* Ti₃AlC(001)/a-HfO₂/Ti₃AlC(001) MIM structure, Hf atom (bonded to 5 O at 2.04 to 2.14 Å and 1 F at 2.28 Å; bonded to the added F; 2.9 Å into the amorphous HfO2 from the electrode's outer plane) at F on O's site (1.8 Å into the amorphous HfO2 from the electrode's outer plane) in a stack: LAK ΔSCF on r²SCAN geometries (remark: atoms' shifts narrowly missed their lab check; one small model of the interface; the stack's own moments are left out; a final state screened by an electron from the metal, up to 1 eV under the poorly screened one; the oxide's binding energies are probably too high) difference of the Hf 4f binding energy from that of gaseous HfF4 (the solid's counted from the Fermi level, and the gas's from the vacuum level) -7.98 eV
* TiN(001)/a-HfO₂/a-SiO₂/TiN(001) with 1.7 nm⁻² of excess O, Hf atom (bonded to 4 O at 1.95 to 2.06 Å and 1 Cl at 2.35 Å; bonded to the added Cl; 3.5 Å into the amorphous HfO2 from the electrode's outer plane) at Cl on O's site (2.4 Å into the amorphous HfO2 from the electrode's outer plane) in a stack: LAK ΔSCF on r²SCAN geometries (remark: atoms' shifts narrowly missed their lab check; one small model of the interface; the stack has a lower, rebuilt form; includes a wider rearrangement of the stack; a final state screened by an electron from the metal, up to 1 eV under the poorly screened one; the oxide's binding energies are probably too high) difference of the Hf 4f binding energy from that of gaseous HfF4 (the solid's counted from the Fermi level, and the gas's from the vacuum level) -8.32 eV
* orthorhombic Hf₀.₅Zr₀.₅O₂ sandwiched between W(001) electrodes with 6.0 additional O atoms/nm², Hf atom (bonded to 6 O at 2.01 to 2.23 Å; 2.1 Å from the defect's centre; 3.1 Å into the orthorhombic Hf0.5Zr0.5O2 from the electrode's outer plane that the polarization points away from) at an O vacancy (1.4 Å outside the electrode's outer plane that the polarization points away from) in a stack: PBEsol ΔSCF on r²SCAN geometries (remark: atoms' shifts narrowly missed their lab check; one small model of the interface; the stack has a lower, rebuilt form; atoms move off their sites; the defect has rebonded away from its first site; the oxide's binding energies are probably too high) difference of the Hf 4f binding energy from that of gaseous HfF4 (the solid's counted from the Fermi level, and the gas's from the vacuum level) -8.78 eV
* monoclinic HfO₂(010) film contacted on both sides by Pt(111), Hf atom (bonded to 6 O at 2.01 to 2.23 Å and 1 Pt at 3.43 Å; 2.2 Å from the defect's centre; 2.6 Å into the monoclinic HfO2(010) from the electrode's outer plane) at an O vacancy (4.1 Å into the monoclinic HfO2(010) from the electrode's outer plane) in a stack: PBEsol ΔSCF on r²SCAN geometries (remark: atoms' shifts narrowly missed their lab check; one small model of the interface; atoms move off their sites; the defect has rebonded away from its first site; the oxide's binding energies are probably too high) difference of the Hf 4f binding energy from that of gaseous HfF4 (the solid's counted from the Fermi level, and the gas's from the vacuum level) -9.06 eV